crystal  space group  system  method  phonon-induced electrical resistivity parallel to the basal plane at 300 K [μΩ·cm]  c-axis ρ<sub>e</sub>-ph at 300 K [μΩ·cm]  electron-phonon mass enhancement parameter λ  mean free path l<sub>e</sub> of conduction electrons at 300 K [nm]
Sc<sub>2</sub>AsSe  P6<sub>3</sub>/mmc, #194  with the lattice vectors of Sc<sub>2</sub>AsTe  r2SCAN  28.06  138.9  0.340  5.116
Ba-Zr-Cu compound BaZrCu  P4/nmm, #129  with the lattice vectors of BaZrPt  r2SCAN  96.91  219.4  0.977  1.589
Lu<sub>2</sub>S (lutetium sulfide)  P6<sub>3</sub>mc, #186  -  r2SCAN  139.0  114.0  0.663  2.104
Ir-Pd compound IrPd  P-6m2, #187  -  r2SCAN  27.37  21.75  0.824  2.459